DFT results

ZrCoAu (space group Cmcm), 197Au Mössbauer spectrum | r2SCAN | quadrupolar splitting for Au -2.46 mm/s | electric field gradient Vzz at Au -23.2 ×10²¹ V/m² | EFG asymmetry (Au) 0.01
orthorhombic PdIrGe2 (space group Pmc21, No. 26), 193Ir Mössbauer spectroscopy | r2SCAN | quadrupolar splitting for Ir 1.80 mm/s | electric field gradient Vzz at Ir 11.1 ×10²¹ V/m² | EFG asymmetry (Ir) 0.54
tetragonal Ir4CoV4 (space group I4/mmm, No. 139), 193Ir Mössbauer spectroscopy | r2SCAN | quadrupolar splitting for Ir 0.64 mm/s | electric field gradient Vzz at Ir 4.10 ×10²¹ V/m² | EFG asymmetry (Ir) 0.24
tetragonal AuCs2I6Br (space group I4/mmm, No. 139), 197Au Mössbauer spectroscopy | r²SCAN+rVV10 | quadrupolar splitting for Au 1.22 mm/s | electric field gradient Vzz at Au 11.5 ×10²¹ V/m² | EFG asymmetry (Au) 0.00
rhombohedral Al7Au3Nd (space group R-3c, No. 167), 197Au Mössbauer spectroscopy | r2SCAN | quadrupolar splitting for Au -0.75 mm/s | electric field gradient Vzz at Au -6.41 ×10²¹ V/m² | EFG asymmetry (Au) 0.79
hexagonal Al3Au2Sc3 (space group P-62m, No. 189), 197Au Mössbauer spectroscopy | r2SCAN | quadrupolar splitting for Au 1.67 mm/s | electric field gradient Vzz at Au 15.7 ×10²¹ V/m² | EFG asymmetry (Au) 0.00
tetragonal SnZn4Au4 (space group I4/m, No. 87), 197Au Mössbauer spectroscopy | r2SCAN | quadrupolar splitting for Au 0.58 mm/s | electric field gradient Vzz at Au 5.06 ×10²¹ V/m² | EFG asymmetry (Au) 0.72
orthorhombic Zn2AuMg (space group Cmcm, No. 63), 197Au Mössbauer spectroscopy | r2SCAN | quadrupolar splitting for Au -0.77 mm/s | electric field gradient Vzz at Au -6.77 ×10²¹ V/m² | EFG asymmetry (Au) 0.69
triclinic AuMnAg2Cl8 (space group P-1, No. 2), 197Au Mössbauer spectroscopy | r2SCAN | quadrupolar splitting for Au -0.66 mm/s | electric field gradient Vzz at Au -5.91 ×10²¹ V/m² | EFG asymmetry (Au) 0.57
rhombohedral AuRh2Sc4 (space group R-3m, No. 166), 197Au Mössbauer spectroscopy | r2SCAN | quadrupolar splitting for Au -0.15 mm/s | electric field gradient Vzz at Au -1.40 ×10²¹ V/m² | EFG asymmetry (Au) 0.00
orthorhombic AuSc2Si3 (space group Fmmm, No. 69), 197Au Mössbauer spectroscopy | r2SCAN | quadrupolar splitting for Au 0.68 mm/s | electric field gradient Vzz at Au 6.38 ×10²¹ V/m² | EFG asymmetry (Au) 0.23
La2Rh4AuAs3 (space group P-4m2), 197Au Mössbauer spectrum | r2SCAN | quadrupolar splitting for Au 0.36 mm/s | electric field gradient Vzz at Au 3.40 ×10²¹ V/m² | EFG asymmetry (Au) 0.00
hexagonal AuPd2Mg3La3 (space group P-62m, No. 189), 197Au Mössbauer spectroscopy | r2SCAN | quadrupolar splitting for Au 0.41 mm/s | electric field gradient Vzz at Au 3.91 ×10²¹ V/m² | EFG asymmetry (Au) 0.00
orthorhombic IrCoWV (space group Pmmm, No. 47), 193Ir Mössbauer spectroscopy | r2SCAN | quadrupolar splitting for Ir 0.95 mm/s | electric field gradient Vzz at Ir 6.11 ×10²¹ V/m² | EFG asymmetry (Ir) 0.18
hexagonal IrCr3Nb2 (space group P63/mmc, No. 194), 193Ir Mössbauer spectroscopy | r2SCAN | quadrupolar splitting for Ir -1.96 mm/s | electric field gradient Vzz at Ir -12.5 ×10²¹ V/m² | EFG asymmetry (Ir) 0.30
tetragonal Zn5PtIr (space group P4/mmm, No. 123), 193Ir Mössbauer spectroscopy | r2SCAN | quadrupolar splitting for Ir 0.16 mm/s
CaYAu2 (space group P4/mmm), 197Au Mössbauer spectrum | r2SCAN | quadrupolar splitting for Au -1.04 mm/s | electric field gradient Vzz at Au -9.20 ×10²¹ V/m² | EFG asymmetry (Au) 0.64
orthorhombic ZnIr2RhMg2Y3 (space group Amm2, No. 38), 193Ir Mössbauer spectroscopy | r2SCAN | quadrupolar splitting for Ir 2.47 mm/s | electric field gradient Vzz at Ir 15.4 ×10²¹ V/m² | EFG asymmetry (Ir) 0.47
tetragonal Pb3Au (space group I-42m, No. 121), 197Au Mössbauer spectroscopy | r2SCAN | quadrupolar splitting for Au 0.87 mm/s | electric field gradient Vzz at Au 7.24 ×10²¹ V/m² | EFG asymmetry (Au) 0.93
tetragonal Ga2IrRhBa (space group P4/nmm, No. 129), 193Ir Mössbauer spectroscopy | r2SCAN | quadrupolar splitting for Ir -1.60 mm/s | electric field gradient Vzz at Ir -10.4 ×10²¹ V/m² | EFG asymmetry (Ir) 0.00
orthorhombic AuZr2N (space group Cmcm, No. 63), 197Au Mössbauer spectroscopy | r2SCAN | quadrupolar splitting for Au 2.82 mm/s | electric field gradient Vzz at Au 26.5 ×10²¹ V/m² | EFG asymmetry (Au) 0.03
tetragonal AuTi2HfN (space group P4/mmm, No. 123), 197Au Mössbauer spectroscopy | r2SCAN | quadrupolar splitting for Au 0.23 mm/s | electric field gradient Vzz at Au 2.19 ×10²¹ V/m² | EFG asymmetry (Au) 0.00
triclinic C12H12AuClF6N3P (space group P-1, No. 2), 197Au Mössbauer spectroscopy | r²SCAN+rVV10 | quadrupolar splitting for Au 2.15 mm/s | electric field gradient Vzz at Au 20.1 ×10²¹ V/m² | EFG asymmetry (Au) 0.22
trigonal ZnAuLaP2 (space group P3m1, No. 156), 197Au Mössbauer spectroscopy | r2SCAN | quadrupolar splitting for Au 2.16 mm/s | electric field gradient Vzz at Au 20.4 ×10²¹ V/m² | EFG asymmetry (Au) 0.00